Computed values

TS1 for Si–N bond cleavage in Si(NH2)3–NH2 (silicon nitride cluster model) by HF2⁻ in water, 3 further explicit waters, etchant at 1 mol/L, associative path; at this point: Si-F forms; ωB97M-V/SMD//B3LYP-D4; Si-N Wiberg bond order (bond to the leaving group): 0.80; intrinsic atomic orbital charge on the central Si: 1.75 e; intrinsic atomic orbital charge on the leaving N: -1.01 e; Si-F Wiberg bond order (forming bond): 0.17
second reaction intermediate (IM2) in the aqueous-phase Si–N scission of the SiCN model cluster Si(NH2)3-NHCH3 by H3PO4, 3 further explicit waters, etchant at 1 mol/L, associative path; at this point: adduct; ωB97M-V/SMD//B3LYP-D4; Si-N Wiberg bond order (bond to the leaving group): 0.53; intrinsic atomic orbital charge on the central Si: 1.75 e; intrinsic atomic orbital charge on the leaving N: -0.64 e; Si-O Wiberg bond order (new bond): 0.72
second intermediate in the aqueous cleavage of the Si-N bond of Si(NH2)3-NH2 (a cluster model of silicon nitride) by water (helped by acetic acid), 3 further explicit waters, etchant at 1 mol/L, associative path; at this point: adduct; ωB97M-V/SMD//B3LYP-D4; Si-N Wiberg bond order (bond to the leaving group): 0.37; intrinsic atomic orbital charge on the central Si: 1.72 e; intrinsic atomic orbital charge on the leaving N: -0.77 e; Si-O Wiberg bond order (new bond): 0.56
fourth transition state in the aqueous cleavage of the Si-N bond of Si(NH2)2F-N(SiH3)2 (a cluster model of silicon nitride) by water (helped by H3PO4), 3 further explicit waters, etchant at 1 mol/L, associative path; at this point: Si-O forms; ωB97M-V/SMD//B3LYP-D4; Si-N Wiberg bond order (bond to the leaving group): 0.70; intrinsic atomic orbital charge on the central Si: 1.83 e; intrinsic atomic orbital charge on the leaving N: -1.34 e; Si-O Wiberg bond order (forming bond): 0.08
second intermediate in the aqueous cleavage of the Si-N bond of Si(NH2)2-NH in the ring Si(NH2)2NH(SiH2NH) (a cluster model of silicon nitride) by HF with H3O⁺, 3 further explicit waters, etchant at 1 mol/L, its parts already together, associative path; at this point: adduct; ωB97M-V/SMD//B3LYP-D4; Si-N Wiberg bond order (bond to the leaving group): 0.37; intrinsic atomic orbital charge on the central Si: 1.81 e; intrinsic atomic orbital charge on the leaving N: -0.97 e; Si-F Wiberg bond order (new bond): 0.53
third saddle point on the path by which HF cleaves the Si–N bond of the silicon nitride model compound Si(NH2)2(OH)-N(SiH3)2 in water, 3 further explicit waters, etchant at 1 mol/L, associative path; at this point: Si-O forms and H transfer; ωB97M-V/SMD//B3LYP-D4; Si-N Wiberg bond order (bond to the leaving group): 0.69; intrinsic atomic orbital charge on the central Si: 1.83 e; intrinsic atomic orbital charge on the leaving N: -1.34 e; Si-O Wiberg bond order (forming bond): 0.09
the second transition state in the aqueous cleavage of the Si-N bond of Si(NH2)3-NHBH2 (a cluster model of SiBN) by H3PO4, 3 further explicit waters, etchant at 1 mol/L, associative path; at this point: H transfer; ωB97M-V/SMD//B3LYP-D4; Si-N Wiberg bond order (bond to the leaving group): 0.48; intrinsic atomic orbital charge on the central Si: 1.76 e; intrinsic atomic orbital charge on the leaving N: -0.89 e
first transition state in the aqueous cleavage of the Si-N bond of Si(OH)3-NHSiH3 (a cluster model of silicon nitride) by HF with HCl, 3 further explicit waters, etchant at 1 mol/L, its parts already together, associative path; at this point: Si-F forms and H transfer; ωB97M-V/SMD//B3LYP-D4; Si-N Wiberg bond order (bond to the leaving group): 0.49; intrinsic atomic orbital charge on the central Si: 1.90 e; intrinsic atomic orbital charge on the leaving N: -0.95 e; Si-F Wiberg bond order (forming bond): 0.17
third intermediate in the aqueous cleavage of the Si-N bond of Si(NHSiH3)3-NH2 (a cluster model of silicon nitride) by HO2⁻ (keeping its O-O bond), 3 further explicit waters, etchant at 1 mol/L, associative path; at this point: adduct; ωB97M-V/SMD//B3LYP-D4; Si-N Wiberg bond order (bond to the leaving group): 0.38; intrinsic atomic orbital charge on the central Si: 1.67 e; intrinsic atomic orbital charge on the leaving N: -0.74 e
the first transition state in the aqueous cleavage of the Si-N bond of SiF3-N(SiH3)2 (a cluster model of silicon nitride) by HF with H3PO4, 3 further explicit waters, etchant at 1 mol/L, its parts already together, associative path; at this point: Si-F forms and H transfer; ωB97M-V/SMD//B3LYP-D4; Si-N Wiberg bond order (bond to the leaving group): 0.80; intrinsic atomic orbital charge on the central Si: 2.02 e; intrinsic atomic orbital charge on the leaving N: -1.35 e; Si-F Wiberg bond order (forming bond): 0.17
second intermediate in the aqueous cleavage of the Si-N bond of Si(NH2)2(OH)-NHSiH3 (a cluster model of silicon nitride) by water, 3 further explicit waters, in pure water, associative path; at this point: adduct; ωB97M-V/SMD//B3LYP-D4; Si-N Wiberg bond order (bond to the leaving group): 0.75; intrinsic atomic orbital charge on the central Si: 1.77 e; intrinsic atomic orbital charge on the leaving N: -1.18 e
the first intermediate in the aqueous cleavage of the Si-N bond of Si(NH2)3-N(SiH3)2 (a cluster model of silicon nitride) by F⁻ with NH4⁺, 3 further explicit waters, etchant at 1 mol/L, its parts already together, associative path; at this point: adduct; ωB97M-V/SMD//B3LYP-D4; Si-N Wiberg bond order (bond to the leaving group): 0.60; intrinsic atomic orbital charge on the central Si: 1.71 e; intrinsic atomic orbital charge on the leaving N: -1.32 e; Si-O Wiberg bond order (new bond): 0.66